Within HSE06, the beryllium–germanium complex (Be_Al–Ge_Al) in aluminum nitride (AlN) (charge -1, spin 1/2, about Cs symmetry, nucleus: Al with 4 N at 1.89 to 1.91 Å, 2.94 Å from the atom with the most spin, mean of 2 alike, the higher in isotropic coupling's size of 2 such) (remark: this charge is never the stable one; the isotropic part lacks core polarization) is found to have an a_iso(²⁷Al) of -9.83 MHz and a ²⁷Al anisotropic hyperfine constant b (A∥ = a + 2b) of 1.86 MHz.
Within PBEsol on HSE06 geometries, cobalt on the aluminum site in alpha-alumina (space group R-3c) (charge -2, spin 1, about C3 symmetry, nucleus: Al with 6 O at 1.80 to 2.08 Å, 2.72 Å from the atom with the most spin, mean of 3 alike) (remark: the isotropic part lacks core polarization) is found to have an a_iso(²⁷Al) of -1.37 MHz and a ²⁷Al anisotropic hyperfine constant b (A∥ = a + 2b) of 0.89 MHz.